- Li2NiO3 (C2/m): r2SCAN+U formation energy per atom -1.60 eV atom⁻¹
- BaGeCl6 (P63/m): r2SCAN+rVV10 formation energy per atom -1.69 eV atom⁻¹
- Sc2Ni2Be15 (R-3m): DFT-r2SCAN formation energy per atom -0.25 eV atom⁻¹
- Y4Fe4Co12B3C (P-6m2): DFT-r2SCAN formation energy per atom -0.21 eV atom⁻¹
- SnF4 (I4/mmm): r2SCAN+rVV10 formation energy per atom -2.67 eV atom⁻¹; vs observed: formation enthalpy -1188 kJ/mol (298.15 K)
- SrCa4Sb4 (Cmce): r2SCAN+rVV10 formation energy per atom -1.18 eV atom⁻¹
- G-phase Hf6Ni16Si7: DFT-r2SCAN formation energy per atom -0.79 eV atom⁻¹
- BaMg2Sb2 (P-3m1): DFT-r2SCAN formation energy per atom -0.97 eV atom⁻¹
- CaBiF7 (Pmmn): DFT-r2SCAN formation energy per atom -2.75 eV atom⁻¹
- MgZnVO4 (P4122): r2SCAN+U formation energy per atom -2.45 eV atom⁻¹
- LiBi2FeS5 (P2/m): DFT-r2SCAN formation energy per atom -0.62 eV atom⁻¹
- MgV2Rh5Pd4 (Pmm2): DFT-r2SCAN formation energy per atom -0.38 eV atom⁻¹
- BaNiC2 (P-6m2): r2SCAN+rVV10 formation energy per atom 0.03 eV atom⁻¹
- Gd2NiAs2 (P63/mmc): DFT-r2SCAN formation energy per atom -1.37 eV atom⁻¹
- MgSO4 (magnesium sulfate) (P3121): DFT-r2SCAN formation energy per atom -2.07 eV atom⁻¹; vs observed: MgSO4 (phase not stated): formation enthalpy -1278 kJ/mol, or -2.208 eV/atom (298 K)
- Be2OF2 (Cmc21): DFT-r2SCAN formation energy per atom -3.25 eV atom⁻¹
- ZrBr (Pnma): DFT-PBE formation energy per atom -0.38 eV atom⁻¹
- BaAgInP2 (I-4m2): r2SCAN+rVV10 formation energy per atom -0.62 eV atom⁻¹
- Sr2LuSbO6 (R-3): DFT-r2SCAN formation energy per atom -2.95 eV atom⁻¹
- La3NI3 (P-31m): r2SCAN+rVV10 formation energy per atom -1.47 eV atom⁻¹
- Pb2(SO4)F2 (lead fluoride sulfate) (C2/m): r2SCAN+rVV10 formation energy per atom -1.84 eV atom⁻¹
- LiGdCu2F8 (I422): DFT-r2SCAN formation energy per atom -2.88 eV atom⁻¹
- EuHgSn (P63mc): r2SCAN+rVV10 formation energy per atom -0.69 eV atom⁻¹
- UO3 (Cmmm): r2SCAN+rVV10 formation energy per atom -3.14 eV atom⁻¹; vs observed: UO3 (orthorhombic): formation enthalpy -1223.8 kJ/mol (298 K)
- Cs3InH6 (C2/m): DFT-r2SCAN formation energy per atom -0.17 eV atom⁻¹
- Ca3Fe2O6 (I4/mmm): r2SCAN+U formation energy per atom -2.56 eV atom⁻¹
- Cs2AgAuS2 (Pmma): r2SCAN+rVV10 formation energy per atom -0.85 eV atom⁻¹
- Li2BeGeO4 (P21/c): r2SCAN+rVV10 formation energy per atom -2.38 eV atom⁻¹
- LaCuS2 (Pa-3): DFT-r2SCAN formation energy per atom -1.59 eV atom⁻¹
- LaPdAuSnGe (P4/nmm): DFT-PBE formation energy per atom -0.74 eV atom⁻¹
- Ru2Os3IrZn2 (P-6m2), no spin: DFT-PBE formation energy per atom -0.04 eV atom⁻¹
- UZrN2 (R-3m): DFT-PBE formation energy per atom -1.54 eV atom⁻¹